Simulation summary

crystal & space group & case & theory & remark & electron affinity [eV] & experiment \\
\hline
AgGaS$_{2}$ (silver gallium sulfide) & - & slab cut parallel to the (110) plane, thickness ≈ 8 Å, indices referred to the ordered cell & hybrid DFT (HSE06) & - & 3.93 & - \\
β-silicon nitride & - & (0001) surface plane, d$_{slab}$ = 5.8 Å & optB88-vdW & - & 4.14 & Si3N4 (amorphous): electron affinity = 2 eV \\
MgZnO2 & P3m1 & (11-20) surface, 8.2 Å film & DFT (PBE) & - & 3.37 & - \\
BGaN$_{2}$ & P3m1 & (11-20) surface plane, d$_{slab}$ = 5.7 Å & DFT (LDA) & - & 3.57 & - \\
BeCdSeTe & P3m1 & (11-20) surface plane, d$_{slab}$ = 12.5 Å & r²SCAN+rVV10 & - & 3.69 & - \\
AsGeSe & Pnna & atomically thin sheet, 2 layers thick & DFT (r2SCAN) & - & 3.79 & - \\
NaBiCl$_{4}$ (sodium tetrachlorobismuthate) & - & atomically thin sheet & DFT (PBEsol) & - & 4.73 & - \\
Hf2Zr2P4ICl3 & - & sheet & DFT (PBEsol) & doubtful & 4.50 & - \\
Hg2AsI & R3m & (11-20) surface, 8.9 Å film & DFT (LDA) & - & 4.20 & - \\
Mo2S3Se & Cm & sheet, 2 layers & SCAN & doubtful & 4.78 & - \\
rutile hafnium oxide & P4$_{2}$/mnm & (001) surface plane, d$_{slab}$ = 11.2 Å & HSE06@PBE & - & 1.61 & HfO2 (phase not stated): electron affinity = 2.5 eV \\
GeTe & - & (11-20) film, about 10 Å thick, with Pb for the outermost Ge & DFT (r2SCAN) & - & 3.69 & - \\
Ga4AlP5 & I-4m2 & (100) surface, 7.8 Å film & RPBE & - & 3.86 & - \\
InN (indium nitride) & - & (10-10) surface plane, d$_{slab}$ = 9.3 Å & DFT (PBE) & - & 4.77 & InN (P63mc): electron affinity = 5.8 eV \\
BeO$_{2}$Zn & P3m1 & (11-20) surface plane, d$_{slab}$ = 7.4 Å & optB86b-vdW & - & 3.78 & - \\
MoSeTe & P6$_{3}$mc & atomically thin sheet, 2 layers thick & hybrid DFT (HSE06) & doubtful & 3.33 & - \\
MoWS4 & - & neutral W vacancy in a sheet, 36-atom cell & DFT (PBEsol) & - & 5.49 & - \\
Hf$_{2}$Se$_{6}$Zr & R-3 & atomically thin sheet, 2 layers thick & DFT (LDA) & - & 5.39 & - \\
wurtzite AlAs & P63mc & (11-20) surface, 16.0 Å film & DFT (PBEsol) & - & 3.91 & AlAs (F-43m): electron affinity = 3.5 eV (300 K) \\
KBiS2 & R-3m & (11-20) surface, 6.1 Å film & DFT (LDA) & - & 3.71 & - \\
CO2 & P3121 & (0001) surface, 4.6 Å film & PBE+D3(BJ) & - & 3.77 & - \\
InScSe$_{3}$ & P3m1 & atomically thin sheet, layer number N = 1 & DFT (r2SCAN) & doubtful & 3.80 & - \\
Al$_{3}$As$_{3}$BiGa & R3m & (11-20) surface plane, d$_{slab}$ = 10.3 Å & LAK & - & 4.02 & - \\
Bi2S3 & R-3m & sheet, 2 layers & r²SCAN+rVV10 & - & 5.29 & - \\
tetragonal germanium dioxide & - & (100) surface plane, d$_{slab}$ = 8.9 Å & PBE+D3(BJ) & - & 6.14 & - \\
Mg$_{3}$O$_{4}$Zn & P3m1 & (11-20) surface plane, d$_{slab}$ = 4.9 Å & HSE06@PBE & - & 2.85 & - \\
PtSSe & P2$_{1}$/m & atomically thin sheet, 2 layers thick & DFT (LDA) & - & 4.88 & - \\
Cu2InAlO4 & C2/m & (010) surface, 4.5 Å film & DFT (LDA) & - & 4.48 & - \\
AlAs$_{2}$Ga$_{3}$P$_{2}$ & Cm & (010) surface plane, d$_{slab}$ = 9.8 Å & DFT (PBEsol) & - & 4.45 & - \\
LiF (lithium fluoride) & - & (110) surface plane, d$_{slab}$ = 7.2 Å & HSE06@PBE & - & 0.90 & LiF (Fm-3m): electron affinity = 1 eV (nanostructure, 15 nm nanocrystalline film on Si(001), not epitaxial, (e) \\
BeCl$_{2}$ (beryllium chloride) & P-3m1 & atomically thin sheet, 3 layers thick & PBE+D3(BJ) & - & 1.71 & - \\
InN$_{4}$ScY$_{2}$ & R-3m & (11-20) surface plane, d$_{slab}$ = 5.0 Å & DFT (PBE) & - & 2.94 & - \\